{"formula": "orthorhombic Zn2Ga5Sn", "sg": "Immm", "xc": "DFT (r2SCAN)", "⟨V_Bader⟩(Zn) [Å^3]": 15.7, "⟨V_Bader⟩(Ga) [Å^3]": 18.1, "⟨V_Bader⟩(Sn) [Å^3]": 26.0}
{"formula": "monoclinic KSrTaS4", "sg": "P21/m", "xc": "r2SCAN+rVV10", "⟨V_Bader⟩(K) [Å^3]": 21.7, "⟨V_Bader⟩(Sr) [Å^3]": 19.2, "⟨V_Bader⟩(Ta) [Å^3]": 14.2, "⟨V_Bader⟩(S) [Å^3]": 35.2}
{"formula": "tetragonal RaWO4", "sg": "I41/a", "xc": "DFT (r2SCAN)", "⟨V_Bader⟩(Ra) [Å^3]": 27.8, "⟨V_Bader⟩(W) [Å^3]": 11.2, "⟨V_Bader⟩(O) [Å^3]": 17.2}
{"formula": "cubic GaTi4Se4S4", "sg": "F-43m", "xc": "DFT (r2SCAN)", "⟨V_Bader⟩(Ga) [Å^3]": 14.7, "⟨V_Bader⟩(Ti) [Å^3]": 9.7, "⟨V_Bader⟩(Se) [Å^3]": 28.4, "⟨V_Bader⟩(S) [Å^3]": 27.8}
{"formula": "orthorhombic Sr2RhPdGa4", "sg": "Amm2", "xc": "DFT (r2SCAN)", "⟨V_Bader⟩(Sr) [Å^3]": 19.8, "⟨V_Bader⟩(Rh) [Å^3]": 23.1, "⟨V_Bader⟩(Pd) [Å^3]": 23.1, "⟨V_Bader⟩(Ga) [Å^3]": 21.6}
{"formula": "tetragonal Nb4WMo5", "sg": "P4/mmm", "xc": "DFT (r2SCAN)", "⟨V_Bader⟩(Nb) [Å^3]": 14.9, "⟨V_Bader⟩(W) [Å^3]": 17.1, "⟨V_Bader⟩(Mo) [Å^3]": 17.6}
{"formula": "orthorhombic Mo3MnB3", "sg": "Cmcm", "xc": "DFT (r2SCAN)", "⟨V_Bader⟩(Mo) [Å^3]": 12.8, "⟨V_Bader⟩(Mn) [Å^3]": 9.7, "⟨V_Bader⟩(B) [Å^3]": 8.5}
{"formula": "orthorhombic La3CeO4Se3", "sg": "Amm2", "xc": "DFT (r2SCAN)", "⟨V_Bader⟩(La) [Å^3]": 20.0, "⟨V_Bader⟩(Ce) [Å^3]": 18.6, "⟨V_Bader⟩(O) [Å^3]": 14.4, "⟨V_Bader⟩(Se) [Å^3]": 31.4}
{"formula": "Mg3Ga12Al", "sg": "P4/mmm", "xc": "DFT (r2SCAN)", "⟨V_Bader⟩(Mg) [Å^3]": 6.2, "⟨V_Bader⟩(Ga) [Å^3]": 20.8, "⟨V_Bader⟩(Al) [Å^3]": 14.1}
{"formula": "tetragonal SrCaRu2Si2", "sg": "P4mm", "xc": "DFT (r2SCAN)", "⟨V_Bader⟩(Sr) [Å^3]": 21.5, "⟨V_Bader⟩(Ca) [Å^3]": 16.2, "⟨V_Bader⟩(Ru) [Å^3]": 20.7, "⟨V_Bader⟩(Si) [Å^3]": 24.9}
{"formula": "triclinic C13H13BrN2O4", "sg": "P-1", "xc": "r2SCAN+rVV10", "⟨V_Bader⟩(C) [Å^3]": 9.2, "⟨V_Bader⟩(H) [Å^3]": 5.4, "⟨V_Bader⟩(O) [Å^3]": 15.6, "⟨V_Bader⟩(N) [Å^3]": 10.2, "⟨V_Bader⟩(Br) [Å^3]": 35.3}
{"formula": "monoclinic KLuGe2O6", "sg": "C2/c", "xc": "DFT (r2SCAN)", "⟨V_Bader⟩(K) [Å^3]": 17.6, "⟨V_Bader⟩(Lu) [Å^3]": 11.9, "⟨V_Bader⟩(Ge) [Å^3]": 7.9, "⟨V_Bader⟩(O) [Å^3]": 15.7}
{"formula": "monoclinic Cs4N2Br3", "sg": "C2/c", "xc": "r2SCAN+rVV10", "⟨V_Bader⟩(Cs) [Å^3]": 39.4, "⟨V_Bader⟩(N) [Å^3]": 18.3, "⟨V_Bader⟩(Br) [Å^3]": 46.6}
{"formula": "orthorhombic RaInP", "sg": "Pnma", "xc": "r2SCAN+rVV10", "⟨V_Bader⟩(Ra) [Å^3]": 32.3, "⟨V_Bader⟩(In) [Å^3]": 28.0, "⟨V_Bader⟩(P) [Å^3]": 34.9}
{"formula": "trigonal HfFe2P2", "sg": "P-3m1", "xc": "DFT (r2SCAN)", "⟨V_Bader⟩(Hf) [Å^3]": 12.9, "⟨V_Bader⟩(Fe) [Å^3]": 11.5, "⟨V_Bader⟩(P) [Å^3]": 18.1}
{"formula": "hexagonal Rb3K3Te4Se2", "sg": "P-62m", "xc": "r2SCAN+rVV10", "⟨V_Bader⟩(Rb) [Å^3]": 30.4, "⟨V_Bader⟩(K) [Å^3]": 24.5, "⟨V_Bader⟩(Te) [Å^3]": 55.5, "⟨V_Bader⟩(Se) [Å^3]": 44.1}
{"formula": "monoclinic C4H16Mn2N2O14P2", "sg": "P21/c", "xc": "r2SCAN+U+rVV10", "⟨V_Bader⟩(N) [Å^3]": 12.8, "⟨V_Bader⟩(H) [Å^3]": 3.2, "⟨V_Bader⟩(Mn) [Å^3]": 10.2, "⟨V_Bader⟩(C) [Å^3]": 6.2, "⟨V_Bader⟩(P) [Å^3]": 2.8, "⟨V_Bader⟩(O) [Å^3]": 16.1}
{"formula": "monoclinic BaMgWF7", "sg": "P21/c", "xc": "r2SCAN+U", "⟨V_Bader⟩(Ba) [Å^3]": 23.9, "⟨V_Bader⟩(Mg) [Å^3]": 4.5, "⟨V_Bader⟩(W) [Å^3]": 13.6, "⟨V_Bader⟩(F) [Å^3]": 13.8}
{"formula": "monoclinic Ba2CuAu6Sn", "sg": "C2/m", "xc": "DFT (r2SCAN)", "⟨V_Bader⟩(Ba) [Å^3]": 28.3, "⟨V_Bader⟩(Cu) [Å^3]": 13.5, "⟨V_Bader⟩(Au) [Å^3]": 27.4, "⟨V_Bader⟩(Sn) [Å^3]": 21.6}
{"formula": "triclinic Mg3V4(PO4)6", "sg": "P-1", "xc": "r2SCAN+U", "⟨V_Bader⟩(Mg) [Å^3]": 5.1, "⟨V_Bader⟩(V) [Å^3]": 8.1, "⟨V_Bader⟩(P) [Å^3]": 2.7, "⟨V_Bader⟩(O) [Å^3]": 14.2}
{"formula": "Sr3Rh7B2", "sg": "R-3m", "xc": "DFT (r2SCAN)", "⟨V_Bader⟩(Sr) [Å^3]": 16.7, "⟨V_Bader⟩(Rh) [Å^3]": 19.1, "⟨V_Bader⟩(B) [Å^3]": 7.3}
{"formula": "orthorhombic LaZnInSe3", "sg": "Pnma", "xc": "r2SCAN+rVV10", "⟨V_Bader⟩(La) [Å^3]": 22.1, "⟨V_Bader⟩(Zn) [Å^3]": 13.9, "⟨V_Bader⟩(In) [Å^3]": 27.5, "⟨V_Bader⟩(Se) [Å^3]": 31.7}
{"formula": "RhPd5In6", "sg": "Cmmm", "xc": "DFT (r2SCAN)", "⟨V_Bader⟩(Rh) [Å^3]": 18.8, "⟨V_Bader⟩(Pd) [Å^3]": 18.4, "⟨V_Bader⟩(In) [Å^3]": 16.1}
{"formula": "cubic Sr4P2Te", "sg": "Fd-3m", "xc": "r2SCAN+rVV10", "⟨V_Bader⟩(Sr) [Å^3]": 23.8, "⟨V_Bader⟩(P) [Å^3]": 51.5, "⟨V_Bader⟩(Te) [Å^3]": 77.0}
{"formula": "monoclinic Sc5Te", "sg": "Cm", "xc": "DFT (r2SCAN)", "⟨V_Bader⟩(Sc) [Å^3]": 20.2, "⟨V_Bader⟩(Te) [Å^3]": 36.5}
{"formula": "triclinic FeAsO4", "sg": "P-1", "xc": "r2SCAN+U", "⟨V_Bader⟩(Fe) [Å^3]": 8.8, "⟨V_Bader⟩(As) [Å^3]": 7.6, "⟨V_Bader⟩(O) [Å^3]": 16.0}
{"formula": "tetragonal Sr5Si3H", "sg": "I4/mcm", "xc": "DFT (r2SCAN)", "⟨V_Bader⟩(Sr) [Å^3]": 21.8, "⟨V_Bader⟩(Si) [Å^3]": 44.3, "⟨V_Bader⟩(H) [Å^3]": 14.2}
{"formula": "cubic Li2BaSrH6", "sg": "Fm-3m", "xc": "DFT (r2SCAN)", "⟨V_Bader⟩(Li) [Å^3]": 3.3, "⟨V_Bader⟩(Ba) [Å^3]": 24.6, "⟨V_Bader⟩(Sr) [Å^3]": 19.1, "⟨V_Bader⟩(H) [Å^3]": 11.5}
{"formula": "orthorhombic Ag3Te2S", "sg": "Cmcm", "xc": "r2SCAN+rVV10", "⟨V_Bader⟩(Ag) [Å^3]": 22.0, "⟨V_Bader⟩(Te) [Å^3]": 34.4, "⟨V_Bader⟩(S) [Å^3]": 23.8}
{"formula": "calomel (HgCl)", "xc": "r2SCAN+rVV10", "⟨V_Bader⟩(Hg) [Å^3]": 26.4, "⟨V_Bader⟩(Cl) [Å^3]": 27.2}
{"formula": "cubic YAgPd6O8", "sg": "Pm-3", "xc": "DFT (r2SCAN)", "⟨V_Bader⟩(Ag) [Å^3]": 15.7, "⟨V_Bader⟩(Y) [Å^3]": 11.5, "⟨V_Bader⟩(Pd) [Å^3]": 14.4, "⟨V_Bader⟩(O) [Å^3]": 9.9}
{"formula": "orthorhombic Y6CuAu5", "sg": "Cmmm", "xc": "DFT (r2SCAN)", "⟨V_Bader⟩(Y) [Å^3]": 15.8, "⟨V_Bader⟩(Cu) [Å^3]": 24.0, "⟨V_Bader⟩(Au) [Å^3]": 30.8}